Calculated properties

Cd2Sn2Se3Te (Pmmm, No. 47), biaxial ε_∥ = +1.5%, (001) plane by PBE → maximum distance from Sn to its first-shell neighbors 3.104 Å, ε_⊥ (normal to the (001) plane) -1.336 %